[GFN1-xTB (tight binding)] Ge3Si11 (No. 160): volume = 22 A^3/atom